First-principles data

cubic AlCaCl6 (#225) by HSE03 -> computed E_g 0.00 eV
C7H4I2Se (P21/m), on the lattice of C7H4Br2Se by r2SCAN+D3(BJ)-ATM -> computed E_g 0.73 eV
trigonal As2Co2Ti (#164) by r2SCAN+rVV10 -> computed E_g 0.00 eV
rhombohedral Bi8Te3 (#166), at 4 gigapascals by DFT-PBEsol -> computed E_g 0.00 eV